Computed values

## Hf4RhCu (P4/mmm, tetragonal), substitutional Fe impurity at the Cu site, substitution level 1/4
r2SCAN meta-GGA results
lattice constant a: 3.222 Å
lattice constant c: 10.67 Å
mean distance from the doped site to its 8 nearest neighbours: 2.778 Å
change in volume per atom: -0.949 %

## Ti3Sn (Pm-3m, cubic), substitutional Sc impurity at the Ti site, dopant: Sc, 16.7%
r2SCAN meta-GGA results
lattice constant a: 4.207 Å
mean distance from the doped site to its 12 nearest neighbours: 2.975 Å
change in volume per atom: 3.861 %

## SnGe (P63/mmc)
r2SCAN meta-GGA results
lattice constant a: 4.327 Å
lattice constant c: 14.19 Å
density: 5.522 g/cm³
mean distance to the nearest neighbour: 2.555 Å
mean distance from Ge to its 4 nearest neighbours: 2.604 Å

## Co2Pt2Cu3 (R3m, rhombohedral), substitutional Ni impurity at the Pt site (next to 3 Co, 3 Cu and 6 Pt), dopant: Ni, 12.5%
r2SCAN meta-GGA results
lattice constant a: 2.622 Å
lattice constant c: 44.43 Å
mean distance from the doped site to its 12 nearest neighbours: 2.610 Å
change in volume per atom: -1.690 %

## HfTi2SnS8 (P3m1, trigonal), substitutional As impurity at the S site (site 6 of 8), substitution level 1/24
r²SCAN+D3(BJ) results
lattice constant a: 3.546 Å
lattice constant c: 23.19 Å
mean distance from the doped site to its 3 nearest neighbours: 2.576 Å
change in volume per atom: -0.679 %

## TaPtS2Se2 (P3m1, trigonal), substitutional Fe impurity at the Ta site, substitution level 1/4
r²SCAN+rVV10 results
lattice constant a: 3.528 Å
lattice constant c: 11.53 Å
mean distance from the doped site to its 6 nearest neighbours: 2.437 Å
change in volume per atom: -1.273 %

## La5Y3S8 (R-3m, rhombohedral)
r2SCAN meta-GGA results
lattice constant a: 8.094 Å
lattice constant c: 20.16 Å

## SrAg2GaSn (I4mm, tetragonal)
r2SCAN meta-GGA results
lattice constant a: 4.659 Å
lattice constant c: 10.89 Å

## Mg2AuAg (P4/mmm, tetragonal), substitutional Cd impurity at the Mg site, substitution level 1/16
r2SCAN meta-GGA results
lattice constant a: 4.567 Å
lattice constant c: 3.408 Å
mean distance from the doped site to its 8 nearest neighbours: 2.892 Å
change in volume per atom: 0.366 %

## Pd2Au3CuSn6 (C2/m, monoclinic)
r2SCAN meta-GGA results
lattice constant a: 21.98 Å
lattice constant b: 4.175 Å
lattice constant c: 5.523 Å
density: 10.35 g/cm³
mean distance to the nearest neighbour: 2.742 Å
β of the conventional cell: 90.06 °

## ZrTiSi (P31m), Ga substituting for Si (next to 6 Ti and 3 Zr), 1 in 9
r2SCAN meta-GGA results
lattice constant a: 7.057 Å
lattice constant c: 3.697 Å
mean distance from the doped site to its 9 nearest neighbours: 2.680 Å
change in volume per atom: 0.591 %

## SrGeV2O8 (C2/m, monoclinic)
HSE06 hybrid DFT results
lattice constant a: 8.506 Å
lattice constant b: 5.505 Å
lattice constant c: 7.164 Å
density: 3.865 g/cm³
mean distance to the nearest neighbour: 1.778 Å
β of the conventional cell: 91.89 °

## Y5Ru2O12 (C2/m, monoclinic), substitutional Rh impurity at the Ru site, substitution level 1/4
HSE06 hybrid DFT results
lattice constant a: 12.28 Å
lattice constant b: 5.787 Å
lattice constant c: 7.277 Å
mean distance from the doped site to its 6 nearest neighbours: 1.976 Å
change in volume per atom: 0.045 %

## Zr2Ti3NbN6 (P3m1, trigonal), substitutional Hf impurity at the Zr site (site 1 of 2), substitution level 1/8
r2SCAN meta-GGA results
lattice constant a: 3.094 Å
lattice constant c: 15.24 Å
mean distance from the doped site to its 6 nearest neighbours: 2.215 Å
change in volume per atom: -0.149 %

## SiP2O7 (P21/c, monoclinic), substitutional In impurity at the Si site, substitution level 1/4
r2SCAN meta-GGA results
lattice constant a: 4.407 Å
lattice constant b: 7.291 Å
lattice constant c: 6.413 Å
mean distance from the doped site to its 6 nearest neighbours: 2.081 Å
change in volume per atom: 6.291 %

## KSrBr3 (Cmcm, orthorhombic)
HSE06 hybrid DFT results
lattice constant a: 4.464 Å
lattice constant b: 14.66 Å
lattice constant c: 11.13 Å